DFT results

Crystal, Theory, Remark, Thermochemical threshold E_th(0 K) [eV]
"dissociative electron ionisation of an isolated ScCl₃(PH₃) molecule into ScCl₃⁺, neutral PH₃ and 2 outgoing electrons", B2GP-PLYP-D3(BJ)//ωB97X-D3(BJ), not checked against measurements, 11.98
gas-phase dissociative ionization e⁻ + disilazane → SiH3NH + SiH3⁺ + 2 e⁻, B2GP-PLYP-D3(BJ)//ωB97X-D3(BJ), not checked against measurements, 12.65
the gas-phase dissociative ionization e⁻ + CoH(CO) → Co(CO)⁺ + H + 2 e⁻, r2SCAN-D4//ωB97X-D3(BJ), not checked against measurements, 10.24
the gas-phase dissociative electron attachment e⁻ + WFCl3 → WCl3⁻ + F, PBE0-D3(BJ)//ωB97X-D3(BJ), not checked against measurements, 3.20
the gas-phase ion-pair formation e⁻ + LaCl2(NHMe) → LaCl(NHMe)⁺ + Cl⁻ + e⁻, CCSD(T)//ωB97X-D3(BJ), not checked against measurements, 7.10
the gas-phase dissociative electron attachment e⁻ + GeH3(OSiMe3) → GeH2(OSiMe3)⁻ + H, PBE0-D3(BJ)//ωB97X-D3(BJ), not checked against measurements, 1.50
H-atom loss on electron ionization of gaseous GaH(NH₂) (products: Ga(NH₂)⁺ + H + 2 e⁻), B2GP-PLYP-D3(BJ)//ωB97X-D3(BJ), not checked against measurements, 9.76
the gas-phase dissociative electron attachment e⁻ + SiBr(OMe) → SiBr + OCH3⁻, CCSD(T)//ωB97X-D3(BJ), not checked against measurements, 3.24